Calculated properties

1. a-HfO2 with an OH site density of 6.7 sites/nm², reaction O-[C6H11]* + Hf(NMe2)4 → O-Hf(NMe2)3* + [C6H11]NMe2 (Hf(NMe2)4 = tetrakis(dimethylamido)hafnium) at a full inhibitor layer of 3-hexyne (bound by hexyne + H* → C6H11*; 2.5 per nm²), surface cell area 1.19 nm²: r²SCAN+rVV10 (remark: an unconfirmed saddle; one patch of a glass that a learned potential made) C–N distance between the reacting atoms in the transition state 1.49 Å, Hf–O distance between the reacting atoms in the transition state 2.11 Å, C–O distance between the reacting atoms in the transition state 1.88 Å, Hf–N distance between the reacting atoms in the transition state 2.37 Å